- AlInP2 [P-4m2]: DFT (PBE) enthalpy of mixing ΔH_mix from the F-43m end members InP and AlP 15.57 meV atom⁻¹